Computed values

1. Ge-I, Ti substitutional (Ti_Ge), neutral, 1e20 defects/cm³: HSE06 (partly with r2SCAN force constants) + T-matrix and Boltzmann transport (remark: the same calculation in r2SCAN missed its lab check; from a small supercell, whose images affect the defect strongly) lattice thermal conductivity at 300 K with a boundary scattering length of 20 nm 6.78 W/(m·K), lattice thermal conductivity at 300 K with a boundary scattering length of 100 nm 12.6 W/(m·K), lattice thermal conductivity at 300 K with a boundary scattering length of 1000 nm 20.4 W/(m·K)